First-principles data

PBEsol gives MoP (P63/mmc) (started as NiAs type) a formation energy of -0.71 eV per atom. PBEsol predicts that NaLi2CuS2 (P-6m2) has a formation energy of -0.75 eV per atom. PBE+U predicts that Co3SrBa2O6 (#182) has a formation energy of -2.02 eV per atom. PET-MAD-S 1.6 (machine-learned potential) predicts that ScAuNa2F6 (#225) has a formation energy of -2.75 eV per atom. MACE-MPA-0 (machine-learned potential) predicts that DyMg2 (#194) has a formation energy of 0.04 eV per atom. LDA predicts that SnGe13 (#8) has a formation energy of 0.02 eV per atom. MACE-MPA-0 (machine-learned potential) predicts that AlIn4Sb5 (#160) has a formation energy of -0.12 eV per atom. PBE predicts that K4SbVO6 (#143) has a formation energy of -1.69 eV per atom. PBEsol predicts that SnGe2Se3 (#8) has a formation energy of -0.34 eV per atom. SevenNet-0+D3(BJ) (machine-learned potential) gives LuLaO3 (#167) a formation energy of -3.65 eV per atom. r2SCAN gives Zn2Sn3MgO6 (#156) a formation energy of -1.45 eV per atom. PBE predicts that ZrHfSr2O6 (#123) (remark: doubtful: it includes the strain energy of another functional's geometry) has a formation energy of -3.34 eV per atom. LDA predicts that L10-ordered GaMn has a formation energy of -0.07 eV per atom. PET-OMat-S (machine-learned potential) predicts that GeTe (#62) (remark: doubtful: it includes the strain energy of another functional's geometry) has a formation energy of -0.08 eV per atom. Experimentally, GeTe (R3m) has a formation enthalpy of -33.5 kJ/mol. PBE+D3(BJ) gives SnSSe (P3m1) a formation energy of -0.45 eV per atom. LDA gives Bi2Co2TiZr (#115) a formation energy of -0.39 eV per atom. WC gives NiCo3 (#187) (remark: doubtful: it includes the strain energy of another functional's geometry) a formation energy of 0.00 eV per atom. r2SCAN predicts that Zn2Hg3CdTe6 (#156) has a formation energy of -0.35 eV per atom. PET-OMAD-S (machine-learned potential) gives Al2InAsSb2 (#156) a formation energy of -0.13 eV per atom. PBEsol predicts that Pt2TaSi3 (#26) has a formation energy of -0.68 eV per atom. MACE-MPA-0 (machine-learned potential) predicts that AlSc3N4 (#166) has a formation energy of -1.74 eV per atom. SevenNet-l3i5 (machine-learned potential) gives AlGaLu2O6 (#146) a formation energy of -2.97 eV per atom. PBE predicts that La2BeSb2Se (#187) has a formation energy of -0.66 eV per atom. WC gives SnGeO2 (P4/nmm) (remark: doubtful: it includes the strain energy of another functional's geometry) a formation energy of -1.23 eV per atom. PBE gives Ga3As2Bi (#119) a formation energy of -0.17 eV per atom. vdW-DF-cx predicts that Fe2Au3Ni3 (P-4m2) has a formation energy of 0.11 eV per atom. MACE-MPA-0 (machine-learned potential) gives CoNiAl4 (P4/nmm) a formation energy of -0.37 eV per atom. SevenNet-l3i5 (machine-learned potential) gives Ga7N2As5 (R3m) a formation energy of -0.14 eV per atom. SevenNet-l3i5 (machine-learned potential) predicts that CoCuSi2As2 (R3m) has a formation energy of -0.16 eV per atom. PET-OMat-S (machine-learned potential) predicts that 1T-PdSe2 (remark: doubtful: it includes the strain energy of another functional's geometry) has a formation energy of -0.28 eV per atom. PBE+D3(BJ) predicts that PbSi5N8 (#6) (remark: doubtful: it includes the strain energy of another functional's geometry) has a formation energy of -0.70 eV per atom. PBEsol predicts that Sn2Y3Ca3 (#47) has a formation energy of -0.42 eV per atom.